Formula  Symmetry  System  Method  Remark  Result
O solutes at the symmetric Σ11 (113)[1$\bar{1}$0] tilt boundary in fcc Rh  -  interstitial segregant, 1.19 atoms/nm² of boundary  DFT (r2SCAN)  -  shortest O–Rh interatomic distance 1.97 Å; Bader charge on the oxygen solute -0.92 e; expansion normal to the boundary relative to the clean boundary 0.06 Å
Ni(C$_{2}$H$_{4}$N$_{4}$)(OH)(H$_{2}$O)$_{4}$⁺ (aq)  -  octahedral, triplet, ligand bound by 1 ring N, protonated at ring N; ligand, in any protonation state: 3-amino-1,2,4-triazole  ωB97M-V/SMD//B3LYP-D4 with no outer waters  -  HOMO level -8.765 eV; LUMO energy (may be a diffuse state) 0.527 eV; solvation free energy (continuum model) -336.8 kJ mol⁻¹; molecular dipole moment referenced to the center of mass 6.29 D
gas-phase dissociative ionization e⁻ + MoO2Cl(OtBu) → MoO2Cl + OtBu⁺ (rearranged) + 2 e⁻  -  -  ωB97M-V//ωB97X-D3(BJ)  not checked against measurements  E$_{th}$ (thermochemical, 0 K) 10.09 eV
Sc-doped m-Hf$_{0.5}$Zr$_{0.5}$O$_{2}$ (space group P21/c), 6.25 cat.% Sc, with 1.56% compensating and 3.12% uncompensated vacancies on the O sites  -  cell and ions relaxed to zero stress, single Hf$_{15}$Zr$_{15}$Sc$_{2}$O$_{61}$ SQS cell  DFT (LDA)  not checked against measurements  mean static k value at fixed strain 18.4; average high-frequency dielectric constant ε$_{∞}$ 5.52; lowest principal clamped static permittivity ε^S 15.3; intermediate principal static κ at fixed strain 19.1; maximum principal value of the clamped static dielectric tensor (constant strain) 20.7
reaction Ru(C6H6)(chd)(g) + 5 CH3CH(CH3)OH(g) → Ru(s) + 5 CH3C(CH3)O(g) + 6 C2H4(g)  -  chd: 1,3-cyclohexadiene  ωB97M-V with measured sublimation enthalpies  this method missed its lab check  Δ$_{r}$H(298 K) 3.09 eV
isolated slab of 10 cation layers cleaved from bulk brookite TiO$_{2}$ parallel to (001)  -  hkl relative to a 9.2 Å × 5.4 Å × 5.1 Å cell, unpassivated  LDA on r²SCAN+rVV10 geometries  not checked against measurements  specific surface energy (mean of both faces) 1.32 J/m²; unsigned vacuum potential jump ΔV$_{vac}$ between opposite faces 0.00 eV
vacant O site with 2 N occupying 2 adjacent O sites, near the amorphous SiO$_{2}$/amorphous InGaZnO$_{4}$ interface  -  in the amorphous InGaZnO$_{4}$, 1.3 Å away from interface 1  HISS  one site in one model; includes a wider rearrangement of the stack; an unsure charge correction; the same calculation in HSE06 missed its lab check  E$_{t}$ − E$_{v}$ (+2/0), a-InGaZnO$_{4}$ 2.47 eV
sphalerite zinc selenide  -  Si interstitial (Si$_{\mathrm{i}}$)  r²SCAN with HSE06 band edges  a lower state may be missing; a charge may not be stable; the host's gap may be too narrow  (2+/1+) CTL above the VBM 1.39 eV; (2+/1+) CTL below the CBM 1.03 eV; (1+/0) CTL above the VBM 1.44 eV; donor ionization energy (1+/0) 0.98 eV; acceptor ionization energy (0/1−) 2.37 eV; (0/1−) CTL below the CBM 0.05 eV
electron-impact ion-pair formation from gas-phase POCl$_{3}$ giving PCl$_{3}$⁺ and O⁻  -  -  r²SCAN-D4//ωB97X-D3(BJ)  not checked against measurements  E$_{th}$ (thermochemical, 0 K) 13.37 eV
the gas-phase ion-pair formation e⁻ + IrCp(C2Me2) → IrCp⁻ + MeC≡CMe⁺ + e⁻  -  C2Me2: 2-butyne  r²SCAN-D4//ωB97X-D3(BJ)  not checked against measurements  E$_{th}$ (thermochemical, 0 K) 12.25 eV
titanium nitride (TiN)  Fm$\bar{3}$m, No. 225  Zn diffusion via vacancies, substitutional on the N site, paired with V_N  RPBE on r²SCAN geometries  the same calculation in r2SCAN missed its lab check  E$_{a}$ for diffusion at constant c$_{v}$ 2.47 eV
bare Ta(110) slab  -  C atom (in C8H10O2Ru; bonded to 2 H, C and Ru; one of 2 alike) of the adsorbed product of the step Ru(dmbd)(CO)3 → Ru(dmbd)(CO)2* + CO* (dmbd = 2,3-dimethylbutadiene), surface coverage 0.81 nm⁻²  PBEsol ΔSCF on r²SCAN+rVV10 geometries  not checked against measurements; the product may have lower forms  core-level C 1s binding-energy shift (relative to C bonded to 2 H, C and Ru in gaseous Ru(dmbd)(CO)3, after adding the adsorbate-free surface's work function) -1.33 eV
atomic O adsorbed on bare tetragonal SrTiO3(001), TiO2-ended  -  coverage 0.83 per nm²  r²SCAN+rVV10  the real surface's reconstruction is left out  q$_{ads}$ (Bader, net) -0.52 e; shift in the local vacuum level above the surface upon adsorption 0.20 eV; modulus of the adsorbate's Hirshfeld-projected spin magnetic moment 0.00 μB
SiO2 on relaxed Si0.25Ge0.75(001)  -  Si atom (bonded to 1 Si at 2.37 Å and 3 Ge at 2.40 to 2.41 Å; 8.0 Å into the Si0.25Ge0.75 from the interface) in a stack  hybrid DFT (HSE06)  one small model of the interface; the alloy is an ordered stand-in  IAO-derived net atomic charge q(Si) in the ground state 0.06 e
gas-phase reaction HfI4 + Si(NH2)3 → HfI3 + SiI(NH2)3  -  second reactant: a molecular model of a K centre, which is a threefold Si with an unpaired electron; surface modeled: silicon nitride  transition-state theory with Eckart tunneling on ωB97M-V//ωB97X-D3(BJ)  not checked against measurements; in ωB97M-V at 300 °C it's limited by collisions, so only an upper bound; the pair has a much lower bound form, so the molecule may stay on the site instead; another of the model's groups binds in the highest saddle, which may lie too low; overstated, as the saddle lies below the reactants; the pair may be trapped as a complex; strong spin-orbit coupling is left out  log10(k$_{∞}$/cm³ molecule⁻¹ s⁻¹) at 100 °C -9.6; log10(k$_{∞}$/cm³ molecule⁻¹ s⁻¹) at 200 °C -9.5; log10(k$_{∞}$/cm³ molecule⁻¹ s⁻¹) at 300 °C -9.5; log10(k$_{∞}$/cm³ molecule⁻¹ s⁻¹) at 400 °C -9.5
otherwise bare Si(001)-2×1 with a single-atomic-layer Ge termination  -  reaction GeH3* → GeH2* + H* (decomposition of an adsorbed fragment; the group's H moves to a surface Ge atom that is three or more bonds from its site, and its Ge atom bonds to a surface Ge atom that is two bonds from its site) at the two atoms of one dimer (Ge-GeH3 and Ge-H), cell cross-section 2.36 nm² parallel to the surface  rev-vdW-DF2//r²SCAN+rVV10  r2SCAN+rVV10 missed its lab check on barriers; a state with two lone dangling bonds may have a lower, spin-polarized form  activation energy 1.04 eV; reverse barrier height E$_{b}$,rev 0.79 eV
β phase of the clean GaAs(001)-c(4×4) surface  -  reaction P2(g) → P2* (adsorption of a growth species), cell cross-section 1.28 nm² parallel to the surface  r²SCAN+rVV10  not checked against measurements; a bond of the slab itself opens; includes a rearrangement of the surface  E$_{ad}$ (< 0 for a bound adsorbate) -0.79 eV
substitutional chlorine impurity (Cl_O) in an amorphous oxide of In and Ga in the atomic ratio 1:1  -  O site originally coordinated by two Ga at 1.98 and 2.04 Å and two In at 2.16 and 2.54 Å  DD-PBE0  a learned potential made the glass; not checked against measurements; one site in one model  (1+/1−) CTL below the CBM -0.87 eV
gas-phase dissociative ionization e⁻ + InMeF2 → InMeF⁺ + F + 2 e⁻  -  -  ωB97M-V//ωB97X-D3(BJ)  not checked against measurements  E$_{th}$ (thermochemical, 0 K) 11.95 eV
gas-phase dissociative electron attachment e⁻ + TiCp(OH)3 → Ti(OH)3 + Cp⁻  -  -  ωB97M-V//ωB97X-D3(BJ)  not checked against measurements  E$_{th}$ (thermochemical, 0 K) 1.00 eV
amorphous Si3N4 with 4.3 NH2 and 4.3 NH per nm²  -  reaction Ru(tmm)(CO)3 → Ru(tmm)(CO)2* + CO (Ru(tmm)(CO)3 = tricarbonyl(trimethylenemethane)ruthenium) at a full inhibitor layer of trichloro(propyl)silane (bound by Si(nPr)Cl3 + H* → SiC3H7Cl2* + HCl; 2.6 per nm²), less one molecule per cell,, 1.16 nm² cell, gas at 10 Pa  transition-state theory on rev-vdW-DF2//r²SCAN+rVV10  not checked against measurements; an unconfirmed saddle; its edge-sharing tetrahedra may be unusually reactive; one patch of a glass that a learned potential made; the slab has a lower form; with estimated vibrations  log10 of the net turnover frequency in s⁻¹ at 150 °C, neglecting competing reactions -20.0; log10 of the net turnover frequency in s⁻¹ at 250 °C, neglecting competing reactions -16.3; log10 of the net turnover frequency in s⁻¹ at 350 °C, neglecting competing reactions -13.7
Si (Fd-3m) doped with 1.56 at.% substitutional Sb (7.7×10²⁰ cm⁻³)  -  neutral dopants in a periodic supercell, undoped r2SCAN lattice parameters, without SOC  TASK on r²SCAN geometries  not checked against measurements  height of the Fermi level above the conduction band bottom 0.240 eV
H at the coincidence-site interface formed by joining Rh(111) to Ti(0001)  -  1.00 nm² of interface per solute atom, supercell with 16:13 surface cells, rotation angle 13.9°, in-plane strains in Ti of 1.6% and 1.6%  DFT-PBEsol  the same calculation in r2SCAN missed its lab check; an idealized interface, with no sites tried inside the Ti; the conductor would break within itself first  Δ(2γ_int) per solute atom in the Rice-Wang model, solute on the Ti fracture surface (negative = embrittling) -0.38 eV
CHNH$_{2}$* → NH$_{2}$* + CH* on Hf/N-terminated HfN(100)  -  -  rev-vdW-DF2  not checked against measurements; the program warned about an electronic state  ΔE of reaction with adsorbates at infinite separation -0.60 eV
tetragonal (P42/nmc) ZrO2 with Y on 12.5% of the cation sites, Ge on 6.25% of the cation sites and compensating vacancies on 3.12% of the O sites  -  stress-free, one quasi-random Zr26Y4Ge2O62 cell  r²SCAN+rVV10  -  effective coordination number of Y 7.2; mean interatomic distance from Y to its bonded neighbors 2.297 Å; effective coordination number of Zr 6.7; mean interatomic distance from Zr to its bonded neighbors 2.153 Å; effective coordination number of Ge 4.0; mean interatomic distance from Ge to its bonded neighbors 1.780 Å
MoO$_{2}$(C$_{2}$H$_{4}$)Cl/Mo(110)  -  -  optB88-vdW//rev-vdW-DF2  the same calculation in rev-vdW-DF2 missed its lab check  E$_{f}$ [Mo(s)/CH$_{4}$(g)/HCl(g)/H$_{2}$O(g)/H$_{2}$(g) references] -3.14 eV
amorphous Ga2O3  -  Ga atom (bonded to 5 O; 4.00 Å from the defect) at interstitial H (charge -1; as H on metal; nearest metals Ga at 1.6 Å, Ga at 2.5 Å, Ga at 2.6 Å, Ga at 2.8 Å and Ga at 3.7 Å)  HSE06 on r²SCAN geometries  such values missed their lab check; a learned potential made the glass; usually not the lowest form at this charge; includes a lasting rearrangement of the glass  C_Q(⁷¹Ga) 18.7 MHz
gaseous InMe2(OMe)⁺  -  doublet, cation of: methoxodimethylindium  ωB97X-D3(BJ)  -  zero-point vibrational energy 3.002 eV
amorphous InGaZnO4 (cooled at 270 K/ps)  -  O atom (bonded to 1 In, 1 Ga and 2 Zn; 3.18 Å from the defect) at an O vacancy holding two H (charge +2; as one H on metal and a hydroxyl; the missing O was bonded to 2 In and 2 Zn; nearest metals Zn at 1.7 Å, Zn at 1.9 Å, In at 2.9 Å, In at 3.4 Å and Ga at 3.5 Å)  DFT (r2SCAN)  not checked against measurements; a learned potential made the glass; includes a lasting rearrangement of the glass; without the cell's charged background, about 0.2 eV higher per unit of positive charge; with the core hole its sign may differ  O 1s binding energy shift in the initial-state approximation, relative to the O mean in the pristine film 0.36 eV; O 1s binding energy shift without final-state effects, relative to the same atom in the absence of the defect 0.09 eV
Ge(100)-p(2×2) + 3.1 Br/nm², adsorbed on the bare buckled-dimer surface  -  reaction HBr(g) → Br(surface) + 1/2 H2(g), simulation cell with a 1.28 nm² cross-section parallel to the surface  RPBE//r²SCAN+rVV10  r2SCAN+rVV10 missed its lab check on metals  avg. reaction energy, zero to current coverage -1.04 eV
B interstitial in a stack of monoclinic HfO$_{2}$(001) between two Ti$_{3}$AlC(001) electrodes  -  in the outermost electrode plane at interface 1, 7.5×10¹³ cm⁻²  DFT (r2SCAN)  one site in one model; not checked against measurements  formation energy at the electrode's Fermi level (against α-rhombohedral B) -0.97 eV
Mo2N  I41/amd  Co migration by the vacancy mechanism, on Mo's site, paired with a vacancy of Mo  optB86b-vdW on r²SCAN geometries  not checked against measurements; the host's order may not be its lowest; the perfect host can distort, which makes this less sure; a lower path may be missing; activation energies built on it missed their lab check  barrier to long-range 3D migration 2.36 eV; energy of the highest solute–vacancy exchange transition state above the lowest-energy solute–vacancy pair 1.14 eV